Calculated properties

the reaction Ni(EtCp)2* → Ni(EtCp)* + (EtCp)* on Al/Ni-terminated NiAl(110) precovered with 12.2 Al per nm², 1.64 nm² cell by rev-vdW-DF2 (remark: DFT didn't follow the whole path) -> Ni-C distance in the transition state (breaking bond) 2.09 Å, magnitude of the transition state's imaginary frequency (rigid slab) 80 cm-1, net Bader charge on the adsorbate in the transition state -1.02 e, zero-point correction to the forward barrier -0.07 eV